Task: estimate the DD-r2SCAN result for As on N's site in wurtzite AlN [P63mc] (net spin 1 μB at charge +3 and 2 μB at charge +2) (remark: the spin is unsure; such values missed their lab check).
Answer: relaxation energy (charge +3, from the geometry of charge +2) 1.12 eV and relaxation energy (charge +2, from the geometry of charge +3) 2.78 eV

Q: What does HSE06 give for N on O's site next to Zn on In's site in bixbyite In2O3 [Ia-3] (charge +1, spin 1/2, on the In site with 6 O at a mean 2.19 Å, about C1 symmetry, nucleus: In with 5 O at 2.09 to 2.19 Å, 3.44 Å from the atom with the most spin) (remark: the isotropic part lacks core polarization)?
A: The isotropic ¹¹⁵In hyperfine coupling a is -9.49 MHz and the axial ¹¹⁵In hyperfine coupling b (A∥ = a + 2b) is 1.53 MHz.